Calculated properties

W2IrPt [P4/mmm], (110) surface, d_slab = 7.7 Å / HSE12s (remark: doubtful: it includes the strain energy of another functional's geometry) / surface energy γ: 3.38 J/m²
Mg4AlSn [P4/mmm], (101) surface, d_slab = 3.9 Å / r²SCAN / surface energy γ: 0.60 J/m²
Rh3Cu [R-3m], (11-20) surface, d_slab = 4.0 Å / r2SCAN+SOC (remark: doubtful: it includes the strain energy of another functional's geometry) / surface energy γ: 2.40 J/m²
NbCuSn [Pnma], (010) surface, 7.8 Å film / GGA-PBEsol / surface energy γ: 1.84 J/m²
RhAuCuZn [F-43m], (110) surface, d_slab = 8.5 Å / HSE12s (remark: doubtful: it includes the strain energy of another functional's geometry) / surface energy γ: 1.40 J/m²
Ti5Ru4Ga [P4/mmm], (110) surface, d_slab = 8.7 Å / mBEEF (remark: doubtful: it includes the strain energy of another functional's geometry) / surface energy γ: 2.34 J/m²
TiNb3Ga2 [Cmmm], (010) surface, d_slab = 13.0 Å / PET-OMAD-S (machine-learned potential) / surface energy γ: 1.50 J/m²
TaTcIrAl [F-43m], (110) surface, d_slab = 8.7 Å / r2SCAN+SOC (remark: doubtful: it includes the strain energy of another functional's geometry) / surface energy γ: 2.89 J/m²
Cu2ZnI4 [I-42m], (101) surface, d_slab = 5.3 Å / r2SCAN+D3(BJ)-ATM / surface energy γ: 0.20 J/m²
Mo4InGeC2 [P-6m2], (11-20) surface, d_slab = 7.8 Å / HSE06 (remark: doubtful: it includes the strain energy of another functional's geometry) / surface energy γ: 2.19 J/m²
EuCdSn [P6_3mc], (10-10) surface, d_slab = 4.2 Å / r²SCAN (remark: doubtful: it includes the strain energy of another functional's geometry) / surface energy γ: 0.95 J/m²
Co3Pd3Ni [R3m], (11-20) surface, d_slab = 5.2 Å / GGA-PBEsol / surface energy γ: 2.13 J/m²
Nb5Te4 [I4/m], (101) surface, d_slab = 10.3 Å / SOGGA (remark: doubtful: it includes the strain energy of another functional's geometry) / surface energy γ: 1.49 J/m²
LaCuO3 [Pbcm], (110) surface, d_slab = 7.6 Å / GGA-PBEsol / surface energy γ: 1.03 J/m²
BaTiS4 [C2/c], (001) surface, 5.6 Å film / r²SCAN / surface energy γ: 0.23 J/m²
RuH [Fm-3m], (001) surface, d_slab = 11.9 Å / vdW-DF3-opt2 (remark: doubtful: it includes the strain energy of another functional's geometry) / surface energy γ: 2.01 J/m²
RuRh2Ga3 [P-3m1], (10-10) surface, d_slab = 3.7 Å / r²SCAN / surface energy γ: 2.07 J/m²
Heusler MnRh2Al, (110) surface, d_slab = 8.4 Å / LDA (remark: doubtful: it includes the strain energy of another functional's geometry) / surface energy γ: 2.63 J/m²
Nb3IrPt2 [P4/mmm], (110) surface, d_slab = 6.0 Å / HSE06 (remark: doubtful: it includes the strain energy of another functional's geometry) / surface energy γ: 2.75 J/m²
Li2IrSi3 [P6_3/mmc], (10-10) surface, d_slab = 4.3 Å / vdW-DF2 (remark: doubtful: it includes the strain energy of another functional's geometry) / surface energy γ: 0.66 J/m²
Y6Rh5Cu [Cmmm], (010) surface, d_slab = 14.3 Å / LDA (remark: doubtful: it includes the strain energy of another functional's geometry) / surface energy γ: 1.60 J/m²
MoPt5 [Cmmm], (010) surface, d_slab = 5.9 Å / MACE-MPA-0 (machine-learned potential) / surface energy γ: 1.54 J/m²
RbLiCl2 [Cmcm], (100) surface, d_slab = 4.1 Å / r2SCAN+D4+SOC (remark: doubtful: it includes the strain energy of another functional's geometry) / surface energy γ: 0.26 J/m²
AgAl3 [P4/nmm], (110) surface, d_slab = 10.2 Å / HSE06 (remark: doubtful: it includes the strain energy of another functional's geometry) / surface energy γ: 1.03 J/m²